crystal; space group; system; functional; E_vac − EF [eV]
Mn2AgAl3; P4/mmm; (110) surface, 7.8 Å film; DFT-PBEsol; 4.68
(100) Au₃Ge₂ surface; P1̄, triclinic; 9.8 Å film; hybrid DFT (HSE06); 4.61
YNb₂B₆; -; (101̄0)-oriented film, about 14 Å thick ({11-20} on the underlying hexagonal axes); hybrid DFT (HSE06); 5.17
(0001) MgAg₃Zn₃ surface; P6₃/m, hexagonal; 9.0 Å film; DFT-PBEsol; 4.53
Mg2B; P-3m1; (11-20) surface, 6.3 Å film; DFT (r2SCAN); 3.66
(100) BaMg₂AgSi surface; I4mm, tetragonal; 4.5 Å film; DFT (r2SCAN); 2.31
NiPt; P3m1; (11-20) surface, 6.7 Å film; DFT-PBEsol; 4.96
Rh3Ga; Pm-3m; (311) surface, 11.4 Å film; hybrid DFT (HSE06); 4.77
ScPd; -; (110)-oriented film, about 9 Å thick; mBEEF; 2.77
(100) Ti₅In₂Bi surface; I4/mmm, tetragonal; 6.3 Å film; DFT-PBEsol; 4.11
(100) Ag₈As surface; I4/mmm, tetragonal; 8.7 Å film; DFT-PBEsol; 4.43
(110) ScAuZnAl surface; F4̄3m, cubic; 4.5 Å film; MGGAC; 4.18
(112̄0) Nb₄B₂SnAs surface; P6̄m2, hexagonal; 8.3 Å film; hybrid DFT (HSE06); 3.85
(112̄0) MnIr₃ surface; P6̄m2, hexagonal; 4.0 Å film; DFT (LDA); 4.97
CoPS; Pmn21; (100) surface, 13.4 Å film; DFT-PBEsol; 5.02
(100) Pt₂PdB surface; Cmcm, orthorhombic; 5.1 Å film; HSE12s; 5.09